Simulation summary

- the gas-phase reaction CoCp(cod) + H2 → CoH(cod) + CpH, cod: 1,5-cyclooctadiene: ωB97M(2)//PBE0-D3(BJ) (remark: not checked against measurements; far from the other functionals; a ground state's spin is unsure) 298 K reaction enthalpy 402.6 kJ/mol
- isolated neutral Ne–La atom pair, vs. Ecm, classical scattering on the repulsive part of V(r), lowest state found: scalar-relativistic CCSD(T) (remark: not checked against measurements; less sure, as one determinant describes the pair poorly) elastic momentum-transfer cross section Qm at 100 eV 3.52 Å², elastic momentum-transfer cross section Qm at 300 eV 2.10 Å², elastic momentum-transfer cross section Qm at 1000 eV 1.07 Å², elastic momentum-transfer cross section Qm at 3000 eV 0.499 Å²
- amorphous phase of In-Ga-Zn-O with 4:2:3 cation stoichiometry, O atom (bonded to 1 In, 2 Ga and 1 Zn; 2.98 Å from the defect) at an O vacancy holding one H (charge -1; as H on metal; the missing O was bonded to 2 In and 1 Ga; nearest metals Ga at 1.7 Å, In at 2.1 Å, Zn at 2.7 Å, In at 3.4 Å and Zn at 3.5 Å): LAK on r²SCAN geometries (remark: such values missed their lab check; a learned potential made the glass; it may ionize in a larger cell; metals trap two of the electrons, and in HSE06 such forms are almost never as stable as charge +1; includes a lasting rearrangement of the glass) ¹⁷O NMR quadrupolar coupling parameter C_Q -2.00 MHz
- amorphous phase of In-Ga-Zn-O with 2:1:3 cation stoichiometry, H atom (neighbours In at 1.88 Å (which has 5 O), In at 2.07 Å (5 O); nearest O at 2.62 and 2.75 Å) at an O vacancy holding two H (charge 0; as two H on metals; the missing O was bonded to 1 In and 2 Zn; nearest metals Zn at 2.2 Å, In at 2.2 Å, Zn at 2.4 Å, In at 2.9 Å and Zn at 3.2 Å): LAK on r²SCAN geometries (remark: such values missed their lab check, which had only other elements; a learned potential made the glass) C_Q (e²qQ/h) of ²H 0.034 MHz, EFG asymmetry parameter η 0.83
- reaction AlH(N(CH3)2)2* → AlH(N(CH3)2)* + N(CH3)2* on Al/Rh-terminated RhAl(110): r²SCAN+rVV10//rev-vdW-DF2 (remark: this method puts whole depositions too far uphill) ΔE_rxn (species adsorbed separately) 0.51 eV
- OH-covered Cu2O(100) (5.6 bridging OH per nm²), a model for native Cu oxide, reaction RuCpEt(CO)2 → Ru(C5H5)Et(CO)* + CO (RuCpEt(CO)2 = dicarbonyl(cyclopentadienyl)(ethyl)ruthenium), 1.43 nm² periodic slab model: r²SCAN+rVV10 newly formed Ru-O bond length in the product 2.22 angstrom
- tetragonal (P42/nmc) Hf0.5Zr0.5O2 with Lu on 6.25% of the cation sites and compensating vacancies on 1.56% of the O sites, clamped to the polar phase's (001) plane at +2% biaxial strain, in its own lowest orientation, one quasi-random Hf15Zr15Lu2O63 cell: r²SCAN+rVV10 (remark: not checked against measurements; the tetragonal cell is distorted, and is tetragonal only on average) ε∞ (mean) 4.60
- reactant complex of the gas-phase ligand exchange SiH(N(CH3)2)3 + AlH3 → SiH2(N(CH3)2)2 + AlH2(N(CH3)2), total electron spin 0: PBE0-D3(BJ)//ωB97X-D3(BJ) (remark: not checked against measurements) enthalpy at 298 K with respect to the infinitely separated reactants -112.2 kJ/mol